According to HISS, O-vacancy defect in a-In-Ga-Sn-O of metal composition In:Ga:Sn = 4:1:1 (atomic) (averaged over sites) (remark: a learned potential made the glass; leaves out levels buried in the valence band, so may be too shallow; some of its traps are shallow in r2SCAN, and may ionise in a larger cell) has a position of the filled Kohn-Sham defect state relative to the CBM, q = 0 of -1.39 eV.
At the HSE06 level, missing oxygen atom in amorphous Sn-Zn oxide with an Sn-to-Zn atomic ratio of 1:2 (average over 6 sites, each O site surrounded by 1 Sn + 3 Zn) (remark: a learned potential made the glass; probably too shallow; leaves out levels buried in the valence band; some of its traps are shallow in r2SCAN, and may ionise in a larger cell) shows a position of the filled Kohn-Sham defect state relative to the CBM, q = 0 of -1.26 eV.